First-principles data

hexagonal NaCdP (P-6m2) by PBEsol (remark: without LO-TO splitting) -> highest zone-center phonon 294 cm-1
orthorhombic ordered Ge$_{0.25}$Sn$_{0.625}$Si$_{0.125}$ (Cmm2) by SevenNet-0 (machine-learned potential) (remark: without LO-TO splitting) -> highest zone-center phonon 330 cm-1
tetragonal BaMg$_2$Cu$_2$ (I4/mmm), ε_[001] = -0.75%, uniaxial by PET-OMat-S (machine-learned potential) (remark: without LO-TO splitting) -> highest zone-center phonon 228 cm-1
ferroelectric LiTaO3 (R3c), +1.6% biaxial strain in the (10-10) plane by PBEsol (remark: without LO-TO splitting) -> highest zone-center phonon 892 cm-1
hexagonal ScTe (P6$_3$/mmc), (0001) in-plane biaxial strain of -0.8% by PET-OMat-S (machine-learned potential) (remark: without LO-TO splitting) -> highest zone-center phonon 213 cm-1
tetragonal Na$_2$CdGeSe$_4$ (I-42m) by PBEsol (remark: without LO-TO splitting) -> highest zone-center phonon 272 cm-1
orthorhombic Sr$_2$Ru$_4$Si$_3$Ge (Amm2), at 5 GPa by PBEsol (remark: without LO-TO splitting) -> highest zone-center phonon 418 cm-1
tetragonal BaSr$_2$MgO (P4/mmm) by PBEsol (remark: without LO-TO splitting) -> highest zone-center phonon 200 cm-1
ScZrNi4Al2 (P-6m2) by HSE06 (remark: without LO-TO splitting) -> highest zone-center phonon 353 cm-1
orthorhombic ordered Mg$_{0.5}$Hg$_{0.5}$Te (Pmn2$_1$) by SevenNet-l3i5 (machine-learned potential) (remark: without LO-TO splitting) -> highest zone-center phonon 205 cm-1
GaVO4 (I41/a) by r2SCAN+D3(BJ) (remark: doubtful: it relaxed to a cell whose proportions differ from the given one's by over 8%; without LO-TO splitting) -> highest zone-center phonon 864 cm-1
tetragonal Ba$_2$TaO$_4$ (I4/mmm), at 2 GPa by HSE06 (remark: without LO-TO splitting) -> highest zone-center phonon 558 cm-1